DFT results

Within GGA-PBEsol, HfO3Zn [R3c] is found to have a bulk modulus of 189 GPa.
Within mBJ, Hf2O10Zr3 [R-3m] ((11-20)-plane biaxial strain: +3%) is found to have a mean electron mass of 1.34 electron masses.
ZnSnGe2O7 [C2] was studied in MACE-MPA-0 (machine-learned potential), where its lowest optical phonon at the zone centre (negative if imaginary) equals -55.25 cm⁻¹.
Within PBE0, tetragonal PTO [P4mm] is found to have a calculated band gap of 3.70 eV.